Simulation summary

vdW-DF-C09 predicts that a neutral Li interstitial defect (Li_{i}) in Na1 O2 Y1 (C2/c) (32-atom cell, from the pure elements) (remark: doubtful: it includes the strain energy of another functional's geometry) has a defect formation enthalpy ΔH_f of 2.49 eV. PET-OMat-S (machine-learned potential) gives an isolated sheet of Pt3 Se5 Te1 (R3) (1 layer) (remark: doubtful: it includes the strain energy of another functional's geometry) an E_form of -0.38 eV atom⁻¹.